Computed values

PtCu8 (space group I4/mmm), neutral N at an interstitial site, relative to the pure elements, supercell of 27 atoms | GGA-PBEsol | defect formation enthalpy ΔHf 2.0 eV
Y4Ag3Zn (space group P4/mmm), substitutional Sn on the Zn site, substituted fraction x = 1/4 | HSE12s | average DOS within approximately ±0.4 eV of the Fermi level 0.621 states/eV per atom
Ca3Mg4La (space group P4/mmm), neutral vacancy on the Ca sublattice (site 1 of 2), periodic cell with 32 atoms | mBEEF | average DOS within approximately ±0.4 eV of the Fermi level 0.896 states/eV per atom
MgBeSi2P4 (space group I-4) | r²SCAN | computed largest eigenvalue gap in the neighborhood of the Fermi level 1.585 eV | computed electronic gap between occupied and empty levels 1.585 eV
Te4O6Cl3F (space group P1) | r²SCAN+D3(BJ) (remark: doubtful: the cell and its end members may not have kept one structure) | energy of mixing ΔE_mix (reference states: Te2O3F2 and Te2O3Cl2, both in space group P-1) 15.27 meV atom⁻¹
inverse Heusler Fe2CoSi (space group F-43m) | r²SCAN | average DOS within approximately ±0.4 eV of the Fermi level 0.530 states/eV per atom | spin polarization near the Fermi level -6.80 % | highest spin moment of any atom 2.818 Bohr magnetons
(100) Sr2Ga3 surface (space group Fdd2), t_film = 10.4 Å | SG4 (remark: doubtful: it includes the strain energy of another functional's geometry) | specific surface energy 0.8 J m⁻²
La2Rh4Ge3Si (space group P-4m2), neutral vacancy on the La sublattice, relative to the pure elements, supercell of 30 atoms | SOGGA (remark: doubtful: it includes the strain energy of another functional's geometry) | defect formation enthalpy ΔHf 4.9 eV
(110) Bi2Pd surface (space group Fm-3m), t_film = 9.5 Å | GGA-PBEsol | work function φ 4.2 eV
(110) ZrV4Ru5 surface (space group P4/mmm), t_film = 6.3 Å | optB88-vdW | average DOS within approximately ±0.2 eV of the Fermi level 1.003 states/eV per atom
BaPbHgO2Br2 (space group Cm), substitutional Cu on the Hg site, substituted fraction x = 1/4 | DD-RSH-CAM | computed electronic gap between occupied and empty levels 4.572 eV | net spin magnetisation per cell 1 Bohr magnetons | highest spin moment of any atom 0.861 Bohr magnetons
HgSiO3 (space group R-3c) | HSE | lowest photon energy hν with α ≥ 10 μm⁻¹ 4.693 eV | reflectance (589 nm) 11.54 % | 589 nm refractive index 2.029 | extinction coefficient k at 589 nm 0.000 | 193 nm refractive index 2.233 | extinction coefficient k at 193 nm 0.476
MgHgZnTe3 (space group Cm) | HSEsol | computed band gap 1.5 eV
Ba2Ag2Zn4GaPb (space group C2) | MS1 | average DOS within approximately ±0.4 eV of the Fermi level 0.487 states/eV per atom
(11-20) NaBeP surface (space group P-6m2), t_film = 3.7 Å | r²SCAN | computed lowest direct bandgap 1.488 eV
InAlPAs (space group Pmn21), (100) surface, 8.2 Å film | WC | computed lowest direct bandgap 1.421 eV